| formula | system | method | remark | ε(+4/+3) above EV of bixbyite In2O3 [eV] | ε(+3/+2) above EV of bixbyite In2O3 [eV] |
|---|---|---|---|---|---|
| O vacancy with one extra N atom near the interface between (001)-oriented bixbyite In2O3 and an amorphous Al2O3 overlayer | a-Al2O3 side of interface 1, d = 1.2 Å | r2SCAN | one site in one model; a metastable level in HSE06; includes a wider rearrangement of the stack; the same calculation in HSE06 missed its lab check | 1.22 | 0.59 |